Q: What does r²SCAN give for a (010)-oriented surface of MgAl2S4 (magnesium thioaluminate) (Pnma, orthorhombic)?
A: The γ_surf is 0.71 J/m2.

Q: What does r²SCAN give for a (01-12)-oriented surface of Ca3Al2O6 (C3A) (R-3, rhombohedral) (atoms: as cut)?
A: The ionization potential (semilocal DFT) is 5.05 eV and the electron affinity E_ea calculated with a semilocal XC functional is 1.09 eV.

Task: estimate the r²SCAN result for HfTa5Mo6 (Immm).
Answer: volume 16.9 A^3/atom

Task: estimate the r²SCAN result for Tc3Ni9Ga3Al (P4/mmm).
Answer: lowest formation energy of an A_B + B_A antisite defect pair -0.39 eV

Task: estimate the the study of adsorption in HSE06 (starting from r2SCAN+rVV10's structures) result for Ag2HgSiTe3Se (010) (Cm, monoclinic).
Answer: ΔE_O* (HSE06) 0.62 eV, ΔE_S* (HSE06) 0.44 eV and difference in adsorption energies (O minus S) at the HSE06 level 0.18 eV

Task: estimate the r²SCAN result for NbPt3 (I4/mmm).
Answer: bulk modulus B_0 274 GPa

Q: What does r²SCAN give for cubic BaPtAs (210) (remark: on (210), C next to Pt, O to Ba)?
A: The r2SCAN CO2* dissociation barrier is 1.36 eV, the E_FS(CO2 dissociation, adjacent fragments, r²SCAN) is -0.54 eV and the E_TS for CO2 dissociation in r2SCAN is -0.07 eV.

Task: estimate the r²SCAN result for the neutral V_N defect in Ga2Hf5N3 (R-3m, rhombohedral).
Answer: vacancy-induced Δμ_tot 0.00 Bohr magnetons

Q: What does r²SCAN give for Mg3(BO3)(OH)3 (P6_3/m, hexagonal)?
A: The mass density is 2.75 g/cc, the formation energy ΔE_cp relative to the most competing phases is 11 meV per atom and the cohesive energy E_c is 5.00 eV per atom.

Q: What does r²SCAN give for Fe5Ir (111) (Cmmm, orthorhombic)?
A: The γ_surf is 2.58 J/m2.

Q: What does r²SCAN give for cubic pyrochlore bismuth pyrotitanate?
A: The mass density is 7.56 g/cc, the formation energy ΔE_cp relative to the most competing phases is 56 meV per atom and the cohesive energy E_c is 5.45 eV per atom.

Task: estimate the r2SCAN+rVV10 result for GaO (gallium(II) oxide) (Imm2, orthorhombic).
Answer: elongation of the Wulff shape 1.07